Calculated properties

Task: estimate the GGA-PBEsol result for a (11-20)-cut slab of SrRh2Zn (~11 Å thick, indexed on the ordered crystal's axes, outermost Rh replaced by Ir).
Answer: avg. NN distance r_NN 2.577 Å, distance between the outermost atomic planes 9.049 Å and distance from a substituted site to the nearest host atom in the film 2.468 Å

Q: What does r²SCAN give for the (110) surface of tetragonal ordered Ag2Te0.5Se2.5 (#87) (6.2 Å slab)?
A: The avg. NN distance r_NN is 2.671 Å, the distance between the top and bottom atomic planes of the slab is 4.726 Å and the minimum interatomic distance is 2.620 Å.

Task: estimate the r²SCAN result for the (110) surface of MnP-type PtGe (7.8 Å slab).
Answer: avg. NN distance r_NN 2.457 Å, distance between the top and bottom atomic planes of the slab 7.186 Å and minimum interatomic distance 2.396 Å

Task: estimate the GGA-PBEsol result for a (110)-cut slab of YZr2Ga (~8 Å thick, indexed on the ordered crystal's axes, outermost Zr replaced by Ta).
Answer: avg. NN distance r_NN 2.798 Å, distance between the outermost atomic planes 7.151 Å and distance from a substituted site to the nearest host atom in the film 2.574 Å

Q: What does GGA-PBEsol give for a (010)-cut slab of BaSr2Ga2Si2 (~12 Å thick, indexed on the ordered crystal's axes, outermost Ba replaced by La)?
A: The avg. NN distance r_NN is 2.810 Å, the distance between the outermost atomic planes is 9.823 Å and the distance from a substituted site to the nearest host atom in the film is 3.118 Å.

Task: estimate the r²SCAN result for the (10-10) surface of hexagonal Y2Co3Ge (#194) (13.4 Å slab).
Answer: avg. NN distance r_NN 2.530 Å, distance between the top and bottom atomic planes of the slab 12.55 Å and minimum interatomic distance 2.285 Å

Q: What does r²SCAN give for the (11-20) surface of rhombohedral Au2GeSb (#166) (5.9 Å slab)?
A: The avg. NN distance r_NN is 2.662 Å, the distance between the top and bottom atomic planes of the slab is 4.038 Å and the minimum interatomic distance is 2.605 Å.

Q: What does r²SCAN give for the (110) surface of tetragonal NbRh2Al (#123) (4.1 Å slab)?
A: The avg. NN distance r_NN is 2.595 Å, the distance between the top and bottom atomic planes of the slab is 2.083 Å and the minimum interatomic distance is 2.582 Å.

Task: estimate the HSE result for the (010) surface of monoclinic K2PbSn2Se4 (#12) (6.2 Å slab).
Answer: avg. NN distance r_NN 2.751 Å, distance between the top and bottom atomic planes of the slab 4.170 Å and minimum interatomic distance 2.463 Å

Q: What does r²SCAN give for the (11-20) surface of BaRhCu2 (R3m) (4.3 Å film)?
A: The avg. NN distance r_NN is 2.510 Å, the distance between the top and bottom atomic planes of the slab is 2.482 Å and the minimum interatomic distance is 2.406 Å.

Task: estimate the r²SCAN result for the (11-20) surface of hexagonal La2AgSi3 (#187) (4.2 Å slab).
Answer: avg. NN distance r_NN 2.635 Å, distance between the top and bottom atomic planes of the slab 2.849 Å and minimum interatomic distance 2.426 Å

Task: estimate the GGA-PBEsol result for the (010) surface of orthorhombic Na3Sr2CaSb2Bi (#38) (7.0 Å slab).
Answer: avg. NN distance r_NN 3.076 Å, distance between the top and bottom atomic planes of the slab 5.555 Å and minimum interatomic distance 2.989 Å